First-principles data

| crystal | case | theory | remark | polar displacement of the metals along the metal-oxygen chain axis [Å] |
|---|---|---|---|---|
| ML NbOI2 (NbOI2 structure) | at +2% biaxial strain, relaxed from a polar start | DFT (PBEsol) | the same calculation in r2SCAN+rVV10 missed its lab check | 0.144 |